{"formula": "reaction Al(CH3)* + H* → Al* + CH4* on Al/Cu-terminated θ-CuAl2(101)", "xc": "harmonic transition-state theory on RPBE//rev-vdW-DF2", "log10 of the forward rate constant in s⁻¹ at 200 °C, per site at unit coverages": -4.8, "log10 of the forward rate constant in s⁻¹ at 300 °C, per site at unit coverages": -1.7, "log10 of the forward rate constant in s⁻¹ at 400 °C, per site at unit coverages": 0.5, "log10 of the reverse rate coefficient in s⁻¹ per surface site at 300 °C, for unit coverages of the reacting species": -3.9}
{"formula": "the reaction Ni(acac)2* → Ni(acac)* + acac* on Ni/Si-terminated NiSi(111) precovered with 5.2 Cl per nm²", "case": "1.54 nm² cell, acac: acetylacetonate", "xc": "harmonic transition-state theory on rev-vdW-DF2", "remark": "this method missed its lab check on clean surfaces' barriers; the layer rearranges into a higher form than its reference, and a lower one may exist; the search may have missed a lower arrangement of the layer; a lower path may have been missed; the saddle is mainly another motion than the bond's breaking; may be too fast, as any rise to the separated fragments isn't counted; DFT didn't follow the whole path", "log10 of the forward rate coefficient in s⁻¹ at 200 °C": 9.3, "log10 of the forward rate coefficient in s⁻¹ at 300 °C": 10.0, "log10 of the forward rate coefficient in s⁻¹ at 400 °C": 10.5}
{"formula": "dissociation of adsorbed (CH3)2NNH2 to adsorbed N(CH3)2 and NH2 on the Mo(110) surface with NH preadsorbed at a coverage of 10.7 nm⁻²", "case": "slab area 1.12 × 10⁻¹⁴ cm² per cell", "xc": "harmonic transition-state theory on RPBE//rev-vdW-DF2", "remark": "may be too fast, as any rise to the separated fragments isn't counted; further bonds break past the saddle", "log10 of the forward rate coefficient in s⁻¹ at 200 °C": 0.3, "log10 of the forward rate coefficient in s⁻¹ at 300 °C": 2.4, "log10 of the forward rate coefficient in s⁻¹ at 400 °C": 3.9}
{"formula": "reaction Rh(EtCp)(cod)* + O* → Rh(EtCp)* + cyclo[CH(O)CH2CH2CHCHCH2CH2CH]* on Rh(211)", "case": "cod: 1,5-cyclooctadiene", "xc": "harmonic transition-state theory on RPBE//rev-vdW-DF2", "remark": "an adsorbate's ring lies on the surface, and has nearly left its metal; the barrier may be far too high, as the path may not begin at the reactant's lowest pose; only an estimate, as no saddle converged", "log10 of the forward rate constant in s⁻¹ at 200 °C, per site at unit coverages": -13.1, "log10 of the forward rate constant in s⁻¹ at 300 °C, per site at unit coverages": -8.7, "log10 of the forward rate constant in s⁻¹ at 400 °C, per site at unit coverages": -5.6, "log10 of the reverse rate coefficient in s⁻¹ per surface site at 300 °C, for unit coverages of the reacting species": -19.8}
{"formula": "reaction Hf(NH2)(Cp)* → Hf(NH2)* + (Cp)* on Hf/N-terminated HfN(100)", "xc": "harmonic transition-state theory on optB88-vdW//rev-vdW-DF2", "remark": "the same calculation in rev-vdW-DF2 missed its lab check on barriers; the saddle has no imaginary mode on a rigid slab; close to its periodic image, so may depend on the cell's size; DFT didn't follow the whole path", "log10 of the forward rate coefficient in s⁻¹ at 200 °C": -4.7, "log10 of the forward rate coefficient in s⁻¹ at 300 °C": -1.6, "log10 of the forward rate coefficient in s⁻¹ at 400 °C": 0.6, "log10 of the reverse rate coefficient in s⁻¹ per surface site at 300 °C, for unit coverages of the reacting species": 7.9}
{"formula": "the reaction Ru(C6H6)(tmm)* → Ru(tmm)* + C6H6* on Ru(0001) precovered with 10.1 O per nm²", "case": "1.59 nm² cell, tmm: trimethylenemethane", "xc": "harmonic transition-state theory on RPBE//rev-vdW-DF2", "remark": "the path may rise further; only an estimate, as no saddle converged; may be too fast, as any rise to the separated fragments isn't counted; the reactant is unbound in this method, so this means little", "log10 of the forward rate coefficient in s⁻¹ at 200 °C": 7.6, "log10 of the forward rate coefficient in s⁻¹ at 300 °C": 8.6, "log10 of the forward rate coefficient in s⁻¹ at 400 °C": 9.2}
{"formula": "splitting of surface-bound SiH2Cl2 into adsorbed SiH2Cl and one chlorine adatom on the silicon-terminated (111) face of CoSi2 precovered with 5.4 cobalt atoms per square nanometer", "case": "slab area 1.12 × 10⁻¹⁴ cm² per cell", "xc": "harmonic transition-state theory on r2SCAN+rVV10//rev-vdW-DF2", "remark": "the same calculation in rev-vdW-DF2 missed its lab check on clean surfaces' barriers; may include the slab's own magnetism; an adsorbed state may be short-lived; it may split as it lands; the barrier may be far too high, as the path may not begin at the reactant's lowest pose; the program warned about an electronic state", "log10 of the forward rate coefficient in s⁻¹ at 200 °C": -7.8, "log10 of the forward rate coefficient in s⁻¹ at 300 °C": -4.2, "log10 of the forward rate coefficient in s⁻¹ at 400 °C": -1.6}
{"formula": "the reaction CF2* → CF* + F* on Pt(111)", "xc": "harmonic transition-state theory on rev-vdW-DF2", "remark": "this method missed its lab check on barriers", "log10 of the forward rate coefficient in s⁻¹ at 200 °C": 5.1, "log10 of the forward rate coefficient in s⁻¹ at 300 °C": 6.5, "log10 of the forward rate coefficient in s⁻¹ at 400 °C": 7.5, "log10 of the reverse rate coefficient in s⁻¹ per surface site at 300 °C, for unit coverages of the reacting species": 6.0}